First-principles data

Ti(CH3CH(CH3)O)4 adsorbed on Si-terminated C54-TiSi2(111) precovered with 17.6 Ti per nm², lateral cell area: 1.82 nm² by optB88-vdW//rev-vdW-DF2 (remark: the same calculation in rev-vdW-DF2 missed its lab check on clean surfaces; an adsorbed state may be short-lived) -> adsorption energy (negative if bound) -5.58 eV, change in adsorption energy from the clean surface (positive if weaker) -3.52 eV
aniline adsorbed on fluorinated monoclinic HfO2(-111), with 18.3 F per nm², intact molecule, surface coverage 0.76 nm^-2 by r2SCAN+rVV10 (remark: not checked against measurements; the surface is metastable, as it has a lower form; a bond of the surface opens) -> adsorption energy (negative if bound) -1.57 eV
HfCl4 on the pristine trigonal α-quartz SiO2 (0001) surface closed by siloxane bridges, intact molecule, surface coverage 0.70 nm^-2 by rev-vdW-DF2//r2SCAN+rVV10 (remark: not checked against measurements) -> adsorption energy (negative if bound) -0.34 eV
MoO2I2 adsorbed on Mo(110) precovered with 10.7 H per nm², 1.12 nm² cell by RPBE//rev-vdW-DF2 (remark: the same calculation in rev-vdW-DF2 missed its lab check on clean surfaces; it may split as it lands) -> adsorption energy (negative if bound) -2.11 eV, change in adsorption energy from the clean surface (positive if weaker) 1.90 eV